{"formula": "(100)-oriented TiVAs surface", "sg": "P4/nmm", "case": "5.3 Å thick film", "xc": "MS0", "DOS within ~0.2 eV of E_F [states/eV per atom]": 0.750}
{"formula": "IrNiSi4", "sg": "R-3m", "case": "(11-20) surface, 7.8 Å film", "xc": "r²SCAN", "DOS within ~0.2 eV of E_F [states/eV per atom]": 0.366}
{"formula": "Cu3AgZn2Si2Te8", "sg": "C2", "xc": "HSE06", "calculated band gap E_g [eV]": 1.0}
{"formula": "(110)-oriented ZnSnBi2 surface", "sg": "I-42d", "case": "4.6 Å thick film", "xc": "r²SCAN+SOC", "remark": "doubtful: it includes the strain energy of another functional's geometry", "specific surface energy [J m-2]": 0.4}
{"formula": "Hf2Pt2S3Se5", "sg": "Cm", "case": "sheet, 1 layer", "xc": "HSE06+D3", "cleavage energy [J m-2]": 0.3}
{"formula": "In3Ga4Sb7", "sg": "I-4m2", "case": "neutral Sb vacancy (site 3 of 4), 28-atom cell, from the pure elements", "xc": "r²SCAN", "E_f [eV]": 3.3}
{"formula": "platinum", "sg": "Fm-3m", "case": "Bi_Pt center, 1 in every 27 substituted", "xc": "rev-vdW-DF2", "remark": "doubtful: it includes the strain energy of another functional's geometry", "substitution energy E_sub [eV]": 0.4}
{"formula": "SrMgIn2Al", "sg": "I-4m2", "case": "Sn substituting for Mg, 1 in 5", "xc": "r²SCAN+SOC", "substitution energy E_sub [eV]": 0.6}